Computed values

[the Boltzmann equation for a metal (r²SCAN, scaled by Ziman's formula, with PBEsol's spin-orbit correction)] orthorhombic ordered Hf0.5Ti0.5B (Pmc2_1, #26), spin-orbit: if heavy: phonon-limited resistivity at 77 K by Ziman's formula = 1.74 μΩ cm
[the Boltzmann equation for a metal (r²SCAN, scaled by Ziman's formula, with PBEsol's spin-orbit correction)] orthorhombic Mo2W2Ta2C3N3 (Imm2, #44), spin-orbit: if heavy: phonon-limited resistivity at 77 K by Ziman's formula = 0.82 μΩ cm
[the Boltzmann equation for a metal (r²SCAN, scaled by Ziman's formula, with PBEsol's spin-orbit correction)] cubic Mo3Ta (Fm-3m, #225), spin-orbit: if heavy: phonon-limited resistivity at 77 K by Ziman's formula = 0.69 μΩ cm
[the Boltzmann equation for a metal (r²SCAN, scaled by Ziman's formula, with PBEsol's spin-orbit correction)] Hf5Zr2N2 (C2/m): phonon-limited resistivity at 77 K by Ziman's formula = 26.93 μΩ cm
[the Boltzmann equation for a metal (r²SCAN, scaled by Ziman's formula, with PBEsol's spin-orbit correction)] orthorhombic Sc5BiSe4 (Immm, #71): phonon-limited resistivity at 77 K by Ziman's formula = 18.46 μΩ cm